{"formula": "monoclinic RuCoSi2", "sg": "P2_1, no. 4", "xc": "DFT-PBEsol", "electronic density of states near the Fermi level (within about 0.2 eV) [states/eV per atom]": 0.598, "DOS spin polarization near E_F [%]": -12.55, "largest atomic spin magnetic moment [μB]": 0.555}
{"formula": "cubic Ti4Ni4Si3Ge", "sg": "P-43m, no. 215", "xc": "GW (G₀W₀@PBE)", "calculated bandgap energy [eV]": 1.06}
{"formula": "thortveitite-type yttrium disilicate (110) surface", "case": "16.3 Å slab", "xc": "DFT-PBE", "VBM depth below vacuum [eV]": 6.31}
{"formula": "HfTiSbP", "sg": "P63mc", "case": "(11-20) surface, 3.7 Å film", "xc": "DFT-PBE", "electronic density of states near the Fermi level (within about 0.2 eV) [states/eV per atom]": 0.683}
{"formula": "orthorhombic Fe2CoCu", "sg": "Pmmm, no. 47", "xc": "DFT-PBE", "minimum optical phonon frequency ω_min at the Γ point (imaginary modes negative) [1/cm]": 130.1}
{"formula": "zinc telluride", "case": "(10-10) thin film, ca. 11 Å thick", "xc": "PBE+D3", "VBM depth below vacuum [eV]": 5.09}
{"formula": "YSc2N3", "sg": "P-3m1", "case": "neutral H interstitial, 36-atom cell", "xc": "rev-vdW-DF2", "electronic density of states near the Fermi level (within about 0.4 eV) [states/eV per atom]": 0.067}
{"formula": "molybdenum diselenide", "case": "phosphorus at the selenium position (P_{Se}) in a sheet, 7.14% P doping", "xc": "PBE0@PBE", "electron affinity χ [eV]": 4.74}